Computed values

anatase (TiO$_{2}$), nitrogen-nitrogen pair (N$_{O}$–N$_{O}$), charge +2, Ci but nearly C2h symmetry, atom: one of the defect's two N, with 1 N and 3 Ti as neighbours
functional: r2SCAN
Einstein frequency along the stiffest axis (all other atoms fixed): 1112 cm-1
Einstein wavenumber along the intermediate principal axis (all other atoms fixed): 655 cm-1
ν̃_E (softest axis, all other atoms fixed): 299 cm-1

the reaction H2O2* → 2 OH* on Ir(111) precovered with 7.8 CO per nm², 1.03 nm² cell
functional: rev-vdW-DF2
remark: this method missed its lab check on clean surfaces' barriers; the layer rearranges into a higher form than its reference, and a lower one may exist; it binds differently on the clean surface
E$_{TS}$(covered) − E$_{TS}$(clean), both relative to the gas phase: 0.27 eV